Computed values

DFT-r2SCAN predicts that Rh₃ReW₂ (P2/c) has a ρ(300 K) for 8 nm × 8 nm wire from r2SCAN of 23.2 μΩ·cm. DFT-r2SCAN gives HfZrC (F-43m) a ρ(300 K) for 8 nm × 8 nm wire from r2SCAN of 44.8 μΩ·cm. DFT-r2SCAN gives BaSrSc6Ti2Os6Sb2 (P4mm) a ρ(300 K) for 8 nm × 8 nm wire from r2SCAN of 44.9 μΩ·cm.